Simulation summary

1. Al replacing In near the interface of an amorphous HfO₂ layer on amorphous In₃GaZn₂O₈, 0.6 Å from interface 2 in a-In₃GaZn₂O₈, coordinated by 6 O: HSE06 hybrid DFT (remark: one site in one model; shallow levels aren't counted) stable charge state q for any E_F in the a-In₃GaZn₂O₈ gap 0.00 e